DFT results

With r2SCAN ΔSCF on r2SCAN+rVV10 geometries, we obtain for a C atom (bonded to 3 H and Pt, and to Ru of the surface) of intact adsorbed Pt(MeCp)Me3 on Ru(0001), with a quarter layer of O in hcp hollows (2×2) (coverage 0.99 per nm²) (remark: its lab check passed, but had no case like this; partly dissociated, with a bond stretched by over 18%) a core-level C 1s binding energy (from the Fermi level, calibrated to one measured line) of 283.70 eV.